Simulation summary

| Formula | Symmetry | Method | Remark | Mixing enthalpy with respect to P21/m NbTe$_{3}$ and P21/m NbSe$_{3}$ [meV atom⁻¹] |
|---|---|---|---|---|
| Nb$_{2}$TeSe$_{5}$ | #6 | HSE06+D3(BJ) | doubtful: it includes the strain energy of another functional's geometry | 12.99 |